Simulation summary

[DFT (PBEsol)] Nb2Zr2CN3 (R-3m): formation energy = -1.3 eV atom⁻¹
[r2SCAN meta-GGA] SrCa2YTe4 (P2/m): incompressibility = 44 GPa
[r2SCAN meta-GGA] Pb3CdSe4 (I4/mmm): unit cell dimension a = 6.101 Å, unit-cell parameter c = 12.02 Å, mass density = 7.796 g/cm³, mean nearest-neighbour distance = 2.933 Å, distance from lead to the closest atom in its first coordination shell = 3.004 Å, longest Pb–neighbour distance in the first coordination sphere = 3.207 Å
[r2SCAN meta-GGA] Mn5 Ni1 (No. 189): C33 = 551.8 GPa, C44 = 121.1 GPa, isotropic Poisson ratio (VRH) = 0.337, aggregate compressional wave velocity VP = 7.095 km/s, transverse elastic wave velocity in the polycrystal = 3.514 km/s, elastic Debye temperature θD = 538.9 K
[optB88-vdW] Cu9 Ge1 Hg2 (No. 123): near-Fermi-level density of states (DOS, window half-width ≈ 0.4 eV) = 0.289 states/eV per atom
[AM05] La1 Rh2 Si2 (No. 139): near-Fermi-level density of states (DOS, window half-width ≈ 0.4 eV) = 0.527 states/eV per atom
[DFT (PBEsol)] Co1 Ir2 Mo1 (No. 63), (001) biaxial strain, ε = -0.75%: calculated band-gap energy = 0.0 eV
[DFT (PBEsol)] Fe2 Ni7 (No. 189), (10-10) biaxial strain, ε = +1.2%: average volume per atom = 11 Å3/atom